Within DFT-HSE06, CdMgTeS [Pm, No. 6] ([001], [010] shear strain component = +5.4%) is found to have a lowest optical phonon frequency at Γ (imaginary shown as negative) of 28.76 cm-1.

L12 PtFe3 [Pm-3m, No. 221] (biaxially strained by -1.5% in the (111) plane) was studied in DFT-HSE06 (remark: doubtful: the cells may be in different spin or electronic states, so their differences needn't come from the stated change), where its lowest optical phonon frequency at Γ (imaginary shown as negative) equals 112.2 cm-1.

PtLaP [P-6m2, No. 187] was studied in DFT-HSE06, where its lowest optical phonon frequency at Γ (imaginary shown as negative) equals 67.27 cm-1.

TiHf3CN3 [P4/mmm, No. 123] was studied in DFT-PBEsol, where its lowest optical phonon frequency at Γ (imaginary shown as negative) equals 105.0 cm-1, its phonon-limited in-plane resistivity ρ_ab at room temperature equals 13.21 μΩ·cm, its phonon resistivity ρ_ph parallel to c at room temperature equals 24.14 μΩ·cm, its dimensionless electron–phonon coupling λ_el-ph equals 0.621 and its mean free path of electrons at room temperature equals 5.759 nm.

Within HSE06+D3(BJ), Mo3WS8 [P-6m2, No. 187] ([1-100], [0001] shear strain component = +3.38%) is found to have a lowest optical phonon frequency at Γ (imaginary shown as negative) of 18.47 cm-1.

Within DFT-PBEsol, AlGaZr [Pmma, No. 51] (remark: doubtful: it relaxed to a cell whose proportions differ from the given one's by over 8%) is found to have a lowest optical phonon frequency at Γ (imaginary shown as negative) of 63.72 cm-1.

Within DFT-HSE06, CaAs2O6 [C2/m, No. 12] is found to have a lowest optical phonon frequency at Γ (imaginary shown as negative) of -203.7 cm-1.

Within vdW-DF-cx, α-MoTe2 ([11-20], [0001] shear strain component = +1.2%) is found to have a lowest optical phonon frequency at Γ (imaginary shown as negative) of 21.12 cm-1.

Within DFT-PBEsol, InZnZr2 [I4/mmm, No. 139] is found to have a lowest optical phonon frequency at Γ (imaginary shown as negative) of 132.3 cm-1, a phonon-limited in-plane resistivity ρ_ab at room temperature of 17.84 μΩ·cm, a phonon resistivity ρ_ph parallel to c at room temperature of 45.48 μΩ·cm, a dimensionless electron–phonon coupling λ_el-ph of 0.405 and a mean free path of electrons at room temperature of 5.769 nm.

Hf4RuAlC2 [P-6m2] was studied in DFT-PBEsol, where its lowest optical phonon frequency at Γ (imaginary shown as negative) equals 47.90 cm-1, its phonon-limited in-plane resistivity ρ_ab at room temperature equals 55.14 μΩ·cm, its phonon resistivity ρ_ph parallel to c at room temperature equals 96.47 μΩ·cm, its dimensionless electron–phonon coupling λ_el-ph equals 0.662 and its mean free path of electrons at room temperature equals 3.272 nm.

WO2 [Fm-3m, No. 225] (biaxially strained by -1% in the (001) plane) was studied in PET-MAD-S 1.6 (machine-learned potential), where its lowest optical phonon frequency at Γ (imaginary shown as negative) equals 417.0 cm-1.

Ga5PAs3Sb [R3m, No. 160] (uniaxial strain ∥ [11-20]: +2.25%) was studied in N12, where its lowest optical phonon frequency at Γ (imaginary shown as negative) equals 39.93 cm-1.